Computed values

PET-OMat-S (machine-learned potential) predicts that NbTi5C2N2 [C2] (under biaxial strain of +1% in the (001) plane) has a ΔE vs. the undeformed cell of 2.943 meV per atom and an average in-plane stress (σxx + σyy)/2 (tensile > 0) of 3.931 GPa.